Computed values

formula  case  functional  remark  segregation energy from the same sort of site in bulk TiSi2 (negative if bound) (most stable site) [eV]
Cl substituted for Si at the (113) twin boundary in TiSi₂ (C54 structure)  1.4 at./nm² of solute, a < b < c  RPBE  not checked against measurements  -0.90